* LiScPdSn (F-43m), (110) surface, 11.4 Å film: HISS+SOC work function 2.77 eV